Calculated properties

The point defect S_O in baddeleyite-type hafnium dioxide (O site with 3 Hf ligands, mean bond length 2.08 Å, net spin moment 1 μB when the charge is +1 and 0 μB when it is 0) was studied in DD-r2SCAN (remark: it has rearranged away from the named sites; one charge is never the lowest (negative U); such values missed their lab check), where its reorganisation energy λ for q = +1, starting at the q = 0 equilibrium geometry equals 1.08 eV, its Huang–Rhys factor in charge state +1, starting from the geometry of charge state 0 equals 30, its effective vibrational quantum ħΩ at charge +1 along the generalized coordinate Q between charge states +1 and 0 equals 30 meV, its reorganisation energy λ for q = 0, starting at the q = +1 equilibrium geometry equals 1.50 eV, its Huang–Rhys factor in charge state 0, starting from the geometry of charge state +1 equals 39 and its effective vibrational quantum ħΩ at charge 0 along the generalized coordinate Q between charge states +1 and 0 equals 34 meV.